Calculated properties

* CeYBiO2 in No. 107: DFT-HSE06 maximum absolute site-projected moment within Ce spheres 0.89 μ_B
* BaGe2As2 in No. 105: r2SCAN+rVV10 average Bader volume per Ba atom 27.7 Å3, average Bader volume per Ge atom 21.4 Å3, average Bader volume per As atom 30.9 Å3
* CsKHfSe3 in C2/c: r2SCAN+rVV10 mean atomic volume 34.0 Å^3/atom
* C10H6I2 in No. 9: r2SCAN+rVV10 E_form 0.16 eV atom⁻¹
* BaAgF4 in No. 15: DFT-HSE06 calculated energy band gap 2.83 eV
* YMgPd5Si2 in No. 123: DFT-r2SCAN volume-specific absorption cross-section σ_abs/V of a small sphere in H₂O (400–700 nm) 15 μm²/μm³, volume-specific absorption cross-section σ_abs/V of a small sphere in H₂O (700–1350 nm) 4.1 μm²/μm³
* CaMg2Au4In in No. 166: DFT-r2SCAN interband contribution to ε_2 at 0.5 eV 57, interband contribution to ε_2 at 0.75 eV 52, interband contribution to ε_2 at 1 eV 55, interband contribution to ε_2 at 1.25 eV 38, interband contribution to ε_2 at 1.5 eV 21, interband contribution to ε_2 at 2 eV 19
* K2SeI6 in No. 87: r2SCAN+rVV10 Se–I nearest-neighbor distance 2.82 Å, K–I nearest-neighbor distance 3.64 Å